{"compound": "Ag5I4Cl", "space_group": "R3m", "method": "r²SCAN+rVV10", "calculated density [g/cc]": 5.49, "formation energy ΔE_cp relative to the most competing phases [meV per atom]": 45, "crystal binding energy relative to isolated atoms [eV per atom]": 2.60}
{"compound": "MgV2O5", "space_group": "Cmcm", "method": "r²SCAN+U", "calculated density [g/cc]": 3.39, "formation energy ΔE_cp relative to the most competing phases [meV per atom]": 20}